Computed values

hydroxylated α-cristobalite SiO2(101) with 4.9 single silanols per nm², reaction O-Si(nPr)Cl2* + H2O → O-SiCl2(OH)* + C3H8 (co-reactant's ligand exchange; following O-H* + Si(nPr)Cl3 → O-Si(nPr)Cl2* + HCl; the grafted Si is bonded to one O of the surface), 1.63 nm² cell; transition-state theory on RPBE//r2SCAN+rVV10 (remark: r2SCAN+rVV10 missed its lab check on barriers; a higher saddle may lie on the way); decadic logarithm of the rate per available site in 1/s, from the gas phase over the barrier, at 1 Torr and 100 °C: -26.2; decadic logarithm of the rate per available site in 1/s, from the gas phase over the barrier, at 1 Torr and 200 °C: -20.4; decadic logarithm of the rate per available site in 1/s, from the gas phase over the barrier, at 1 Torr and 300 °C: -16.7; decadic logarithm of the rate per available site in 1/s, from the gas phase over the barrier, at 1 Torr and 400 °C: -14.0; log₁₀ of the first-order rate constant for reaction from the adsorbed state, in s⁻¹, at 100 °C: -20.8; log₁₀ of the first-order rate constant for reaction from the adsorbed state, in s⁻¹, at 200 °C: -14.0
otherwise H-passivated Si(110) surface, reaction SbH3(g) → SbH2* + H* (dissociative adsorption) at two bonded surface atoms (bare Si and bare Si), 1.25 nm² cell; transition-state theory on r2SCAN+rVV10 (remark: this method missed its lab check on barriers); decadic logarithm of the rate per available site in 1/s, from the gas phase over the barrier, at 1 Torr and 400 °C: 4.4; decadic logarithm of the rate per available site in 1/s, from the gas phase over the barrier, at 1 Torr and 600 °C: 3.8; decadic logarithm of the rate per available site in 1/s, from the gas phase over the barrier, at 1 Torr and 800 °C: 3.5; decadic logarithm of the rate per available site in 1/s, from the gas phase over the barrier, at 1 Torr and 1000 °C: 3.4; log₁₀ of the first-order rate constant for reaction from the adsorbed state, in s⁻¹, at 400 °C: 11.4; log₁₀ of the first-order rate constant for reaction from the adsorbed state, in s⁻¹, at 600 °C: 11.6